MnRh₂Al₃ (No. 123) | optB88-vdW | N(E) within ~0.2 eV of EF 0.341 states/eV per atom | spin polarization ratio near the Fermi energy -3.40 % | largest on-site spin moment 2.313 μ_B
CdCo3Al2 (P4/mmm) | AM05 | calculated energy band gap 0.00 eV
TaMoS₄ (No. 1) | rVV10 | average volume per atom 19.1 Å³/atom
Cd₂Zn₅STe₆ (No. 160) | DFT-r2SCAN | lowest optical phonon frequency at Γ (imaginary shown as negative) 19.75 cm⁻¹
ScPt₂Ga (No. 139) | DFT-HSE06 | N(E) within ~0.2 eV of EF 0.119 states/eV per atom
Ba₂AlNbO₆ (No. 225) | OFR2 | E_f -3.10 eV per atom
ScAlSi (I4/mmm), on the lattice of ScAlGe | DFT-r2SCAN | N(E) within ~0.2 eV of EF 0.407 states/eV per atom | ħω_p (directional average) 4.255 eV | unscreened plasma energy in the basal plane 4.286 eV | c-axis unscreened plasma energy 4.193 eV | ρ0λ averaged over transport directions 15.30 10⁻¹⁶ Ω m² | in-plane ρ0 × λ (⊥ c) 15.60 10⁻¹⁶ Ω m²
ScZrIn₆ (No. 123) | DFT-PBEsol | E_f -0.32 eV per atom
monoclinic Y₂O₃, shear strain of +3.38% between the [100] and [010] directions | DFT-HSE06 | calculated smallest direct gap 5.819 eV [observed: unstrained Y2O3 (Ia-3): band gap 5.6 eV (approximate)]
Li₇Sb (No. 187) | DFT-r2SCAN | E_f -0.28 eV per atom
NaBrCl2 (R-3m) | WC | hole eff. mass (directional harmonic avg.) 1.552 m₀
La6Cd3In (Pmm2) | PET-MAD-S 1.6 (machine-learned potential) | average volume per atom 30.7 Å³/atom
ε1-Cu₃Ge, -0.5% [001] uniaxial strain | MACE-MPA-0 (machine-learned potential) | average volume per atom 12.8 Å³/atom
CsKO₂Cl (No. 8) | DFT-r2SCAN | highest phonon frequency at q = 0 for the cell used in the calculation 1199 cm⁻¹
zincblende BeSe, -1.5% equibiaxial strain in (001) | GLLB-SC | calculated smallest direct gap 5.954 eV [observed: unstrained BeSe (zincblende, F-43m): smallest direct gap 5.5 eV (direct gap at zone centre)]
CoNiCuGa2 (P3m1) | OFR2 | calculated energy band gap 0.00 eV
Sr₂MgTeO₆ (No. 12) | HSE06+BSE | binding energy of the lowest Q = 0 exciton 0.746 eV | n_BSE(589 nm) 1.926
CaMn2As2 (P-3m1) | r2SCAN+SOC (remark: not the ground state) | N(E) within ~0.2 eV of EF 0.294 states/eV per atom | largest on-site spin moment 4.364 μ_B | max. abs. orbital moment on a single atom 0.006 μ_B
HfPtAg₂ (No. 139) | DFT-r2SCAN | N(E) within ~0.2 eV of EF 0.427 states/eV per atom | mean carrier speed at the Fermi energy 4.427 10⁵ m/s | ħω_p (directional average) 4.341 eV | unscreened plasma energy in the basal plane 4.982 eV | c-axis unscreened plasma energy 2.626 eV | ρ0λ averaged over transport directions 18.57 10⁻¹⁶ Ω m²
hexagonal Pd2Ge (P-62m), +2% biaxial strain in the (0001) plane | SevenNet-l3i5 (machine-learned potential) | strain energy per atom 1.708 meV per atom | average in-plane stress (tensile positive) 0.803 GPa
MgScCu4 (F-43m) | HISS | incompressibility 97 GPa
ZrRh₂Li (No. 123) | rev-vdW-DF2 | lowest optical phonon frequency at Γ (imaginary shown as negative) 111.0 cm⁻¹
GaBrCl₂ (No. 1) | r2SCAN+D3(BJ) | lowest optical phonon frequency at Γ (imaginary shown as negative) 78.07 cm⁻¹
Cr3Co4Ge2 (P-3m1) | DFT-PBEsol | calculated energy band gap 0.00 eV